Calculated properties

| Compound | Space group | Functional | Calculated Eg [eV] |
|---|---|---|---|
| B3LiN6Sr4 | Im-3m | DD-r2SCANH with spin-orbit coupling | 4.25 |